{"compound": "Ce2Ni2Zn", "space_group": "Immm", "method": "DFT (r2SCAN)", "enthalpy of formation [eV/atom]": -0.32}
{"compound": "CsNaCdCl4", "space_group": "P21/m", "method": "r2SCAN+rVV10", "enthalpy of formation [eV/atom]": -1.85}
{"compound": "C17H14N2O3", "space_group": "P-1", "method": "r2SCAN+rVV10", "enthalpy of formation [eV/atom]": -0.17}
{"compound": "La4CoPdI2", "space_group": "P2/m", "method": "r2SCAN+rVV10", "enthalpy of formation [eV/atom]": -0.89}
{"compound": "C12A7 (Ca12Al14O33)", "space_group": "I-4", "method": "DFT (r2SCAN)", "enthalpy of formation [eV/atom]": -3.30, "measured": "Ca12Al14O33 (I-43d): formation enthalpy -19374 kJ/mol, or -3.4034 eV/atom (298 K)"}
{"compound": "Ba2AgAu4Ga3", "space_group": "P-4m2", "method": "DFT (r2SCAN)", "enthalpy of formation [eV/atom]": -0.57}
{"compound": "BaCuInSn2", "space_group": "Imm2", "method": "DFT (r2SCAN)", "enthalpy of formation [eV/atom]": -0.44}
{"compound": "Tl2Co3ScF12", "space_group": "C2/m", "method": "r2SCAN+U", "enthalpy of formation [eV/atom]": -2.65}